Calculated properties

| formula | symmetry | system | method | remark | result |
|---|---|---|---|---|---|
| monoclinic HfO2 | P21/c | interstitial Fe, charge +1, spin 3/2, about Ci symmetry, nucleus: O with 4 Hf at 2.16 to 2.26 Å, 3.11 Å from the atom with the most spin, mean of 2 alike | PBEsol on HSE06 geometries | the sign means little, as η is near 1 | quadrupole coupling eQVzz/h of ¹⁷O 0.46 MHz |
| α-quartz SiO₂ | P3₂21 | Sc_{Si}, charge +1, spin 1, about C1 symmetry, nucleus: O with 2 Si at 1.62 Å, 5.2 Å from the atom with the most spin | r2SCAN on HSE06 geometries | a lower, rearranged state exists | quadrupole coupling eQVzz/h of ¹⁷O -4.53 MHz; net spin on the atom (in its Voronoi cell) 0.116 electrons |